## formation of Ti(OH)3(OOH) and Ti(OH)3(NH2) from H2O and Ti(OH)2(OOH)(NHTi(OH)3) in an aqueous medium, 1 M undissociated species in pure water, implicit solvent only
r2SCAN-D4/SMD//B3LYP-D4 results
remark: checked against only a few measurements
reaction Gibbs energy ΔrG at 25 °C: -41.6 kJ mol⁻¹

## aqueous equilibrium [TeF4(H2O)] + F⁻ ⇌ [TeF5(H2O)]⁻
ωB97M-V/SMD//B3LYP-D4 with 12 explicit outer waters results
remark: this method missed its lab check; the method's mean absolute error on like measurements is 1.8 log units
log₁₀ K_bind (25 °C): 1.9
standard Gibbs free energy of reaction at 25 °C: -10.7 kJ mol⁻¹

## atomic Ru adsorbed on Ru(0001) precovered with 9.8 O per nm², 1.02 nm² cell
r2SCAN+rVV10//rev-vdW-DF2 results
remark: the same calculation in rev-vdW-DF2 missed its lab check on clean surfaces; the layer rearranges into a higher form than its reference, and a lower one may exist
ΔEf (reference: Ru(s)): 2.10 eV
change in adsorption energy relative to the clean surface (positive = weaker binding): 0.73 eV

## 4H-SiC, Bi on the Si site, 4H, hex. Si site, net charge +1, 1E+20 defects/cc, excl. free-carrier scattering, orientation avg.
HSE06 (partly with r2SCAN force constants) + T-matrix and Boltzmann transport results
remark: the same calculation in r2SCAN missed its lab check on dopants that give free carriers; the defect's scattering is probably a little low; from a small supercell, whose images affect the defect strongly
relative decrease in lattice thermal conductivity κL at 300 K: 71 %
300 K thermal resistivity rise due to defects: 5.1 m K/kW

## gas-phase dissociation In(iPr-fmd)2 → In(iPr-fmd) + iPr-fmd, iPr-fmd: N,N'-diisopropylformamidinato
ωB97M-V//ωB97X-D3(BJ) results
remark: not checked against measurements
bond strength (BDE, 0 K): 1.56 eV

## In2O3 in the amorphous state, In atom (with a share of the trapped electrons; neighbours O at 2.16, 2.17, 2.26 and 2.28 Å; nearest metal In at 2.93 Å; 3.53 Å from the defect) at interstitial H (charge -1; as a hydroxyl; nearest metals In at 2.6 Å, In at 2.7 Å, In at 3.0 Å, In at 3.2 Å and In at 3.2 Å)
HSE06 ΔSCF on r2SCAN geometries results
remark: not checked against measurements; a learned potential made the glass; it may ionize in a larger cell; metals trap two of the electrons, and in HSE06 such forms are almost never as stable as charge +1; includes a lasting rearrangement of the glass; without the cell's charged background, about 0.2 eV higher per unit of positive charge
ΔBE(In 3d) relative to the In mean in the defect-free film: -0.28 eV

## gas-phase dissociation C4F10⁻ (much stretched) → C2F5⁻ + C2F5, parent molecule: decafluorobutane
ωB97M-V//ωB97X-D3(BJ) results
remark: not checked against measurements
dissociation energy D_0: 1.86 eV

## layered hexagonal phase of ZnO containing lithium at 4.17% and gallium at 4.17% of the cation sites, constrained to stay flat, fully relaxed, single Zn44Li2Ga2O48 SQS
DFT-r2SCAN results
remark: not checked against measurements
unit-cell parameter a: 3.412 Å
cell length c: 4.456 Å